Simulation summary

* isolated slab with 8 metal-atom layers built from bulk P21/c Hf₀.₅Zr₀.₅O₂ in the (011) orientation, alternating Hf/Zr layers, 1 × (3 O → 2 N) substitution per face per 38 Å² cell: HSE06 on r2SCAN+rVV10 geometries (remark: not checked against measurements; the k-mesh can miss a band edge) ionisation energy (face with the higher vacuum level) 5.82 eV, ionisation energy (face with the lower vacuum level) 5.79 eV, electron affinity (face with the higher vacuum level) 1.30 eV, electron affinity (face with the lower vacuum level) 1.26 eV, computed band gap (counting any surface states) 4.53 eV